{"compound": "trigonal barium iron aluminum hydride (BaFeAlH6)", "space_group": "P312", "method": "r2SCAN meta-GGA", "net moment [μB per atom]": 0.00}